{"compound": "an O vacancy holding one H in amorphous In-Ga oxide (In:Ga = 1:2)", "system": "charge -1, with H bonded to Ga at 1.79 Å, In at 1.94 Å, and 2.59 Å from the nearest O", "method": "DFT (r2SCAN)", "remark": "a learned potential made the glass; this method's wavenumbers just missed their lab check", "highest harmonic wavenumber of H [cm-1]": 1350, "Bader charge of H [e]": -0.49}